DD-PBE0 + transition-state theory with r²SCAN prefactors predicts that Cl interstitial in 1:2:1 (In:Ga:Zn) amorphous In-Ga-Zn oxide (site mean) (remark: a learned potential made the glass; not checked against measurements; a lower hop is often missed; one hop doesn't show how mobile it is) has a log10 of the lowest-barrier hop rate per second, charge -1, Cl moving to another site, at 100 °C of -5.1, a log10 of the lowest-barrier hop rate per second, charge -1, Cl moving to another site, at 250 °C of 0.0 and a log10 of the lowest-barrier hop rate per second, charge -1, Cl moving to another site, at 400 °C of 2.8. HSE06 + transition-state theory with r²SCAN prefactors gives interstitial molecular H2 in amorphous In-Ga-Zn-O with In:Ga:Zn of 5:1:3 (averaged over void-adjacent sites) (remark: a learned potential made the glass; not checked against measurements) a common logarithm of the H2 jump rate over the lowest barrier, per second, 100 °C, charge state 0 of -2.4, a common logarithm of the H2 jump rate over the lowest barrier, per second, 250 °C, charge state 0 of 1.8 and a common logarithm of the H2 jump rate over the lowest barrier, per second, 400 °C, charge state 0 of 4.1. HSE06 + transition-state theory with r²SCAN prefactors predicts that interstitial fluorine in amorphous indium gallium oxide (In:Ga = 1:2) (site mean) (remark: a learned potential made the glass; not checked against measurements; a lower hop is often missed; one hop doesn't show how mobile it is) has a log10 of the lowest-barrier hop rate per second, charge -1, F moving to another site, at 100 °C of -1.6, a log10 of the lowest-barrier hop rate per second, charge -1, F moving to another site, at 250 °C of 2.6 and a log10 of the lowest-barrier hop rate per second, charge -1, F moving to another site, at 400 °C of 4.9. HSE06 + transition-state theory with r²SCAN prefactors predicts that substitutional Cl on the O site in amorphous In-Ga-O (In:Ga = 1:5) (site mean) (remark: a learned potential made the glass; not checked against measurements; a lower hop is often missed; one hop doesn't show how mobile it is) has a log10 of the lowest-barrier hop rate per second, charge +1, Cl moving to another site, at 100 °C of -14.9, a log10 of the lowest-barrier hop rate per second, charge +1, Cl moving to another site, at 250 °C of -6.9 and a log10 of the lowest-barrier hop rate per second, charge +1, Cl moving to another site, at 400 °C of -2.4.